Simulation summary

LaLuAl2O6 (No. 8) (no spin) was studied in r²SCAN, where its crystal density equals 7.35 g cm⁻³ and its energy of cohesion equals 6.81 eV atom⁻¹.

LiMnPdGe (No. 216) was studied in GGA-PBE, where its crystal density equals 6.97 g cm⁻³, its E_hull (compound itself excluded from the hull) equals 100 meV/atom, its energy of cohesion equals 3.55 eV atom⁻¹ and its total density of states (TDOS) at EF equals 0.18 per eV per atom.